Calculated properties

With PBEsol, we obtain for the F<sub>i</sub> defect in Nb (at the global minimum of its migration energy profile) (remark: this method missed its lab check) a relaxation volume of 10.9 Å³.
Calculations on N on O's site next to a vacancy of O in monoclinic HfO2 in P21/c (in its lowest form at each charge) with DD-r2SCAN (remark: not checked against measurements) yield a relaxation volume (charge +1, Fermi level at the valence band top) of 0.8 Å³, a relaxation volume (charge +1, Fermi level at the conduction band bottom) of 2.1 Å³, a slope of the formation energy with tensile biaxial strain in the (001) plane (charge +1, Fermi level at the valence band top) of 19 meV/% and a slope of the formation energy with tensile strain under uniaxial stress along [100] (charge +1, Fermi level at the valence band top) of 14 meV/%.